First-principles data

1. (310)-oriented HfY4N5 surface (I4/m): r2SCAN+rVV10 surface energy 1.46 J/m2
2. (10-13)-oriented AlMn8NbHf2 surface (P3m1): r2SCAN surface energy 2.14 J/m2
3. MgCu4In (F-43m), (210) surface: PBEsol surface energy 1.51 J/m2
4. (112)-oriented TeF4 surface (P212121): r2SCAN+rVV10 surface energy 0.30 J/m2
5. BaRhGe3 (I4mm), (101) surface: r2SCAN surface energy 0.94 J/m2
6. Pd3Sb2S2 (C2/m), (001) surface: r2SCAN surface energy 0.31 J/m2
7. (110)-oriented Al4YCa surface (F-43m): r2SCAN surface energy 1.18 J/m2
8. Ge5Te6 (C2), (001) surface: r2SCAN (remark: may be polar) surface energy 0.22 J/m2
9. CuGa2Te4 (I-42m), (114) surface: r2SCAN surface energy 0.29 J/m2
10. (0001)-oriented ordered GeTe0.875Se0.125 surface (R3m): r2SCAN+D4 (remark: may be polar) surface energy 0.35 J/m2
11. (010)-oriented MoThSi2 surface (Pnma): r2SCAN+rVV10 surface energy 1.80 J/m2
12. Ca4Ga2N (I41/amd), (101) surface: r2SCAN surface energy 0.76 J/m2
13. (20-1)-oriented TaZr2Te6 surface (C2/m): r2SCAN+D4 surface energy 0.14 J/m2
14. (151)-oriented InZn2Zr2 surface (Cmmm): r2SCAN surface energy 1.75 J/m2
15. (010)-oriented GaZn2Ba3 surface (C2/c): r2SCAN surface energy 0.37 J/m2
16. SmThN2 (R-3m), (10-17) surface: r2SCAN surface energy 1.38 J/m2
17. (010)-oriented NiBaSi2 surface (Cmcm), no spin: r2SCAN surface energy 0.63 J/m2
18. (102)-oriented BeAg2GeSe4 surface (I-4): r2SCAN+rVV10 surface energy 0.57 J/m2
19. (001)-oriented SnAlCuS4 surface (Imma): r2SCAN+rVV10 surface energy 0.67 J/m2
20. (40-1)-oriented In3Au2La surface (C2/m): r2SCAN (remark: perhaps lowered by a distortion) surface energy 0.86 J/m2
21. (11-1)-oriented La12Y11InO48 surface (Cm): r2SCAN surface energy 0.95 J/m2
22. (100)-oriented UPbF6 surface (Fm-3m): r2SCAN+rVV10 (remark: perhaps lowered by a distortion) surface energy 0.17 J/m2
23. (201)-oriented VTa2B2 surface (P4/mbm): r2SCAN surface energy 3.44 J/m2
24. (110)-oriented InEuN surface (P4/nmm): r2SCAN surface energy 0.44 J/m2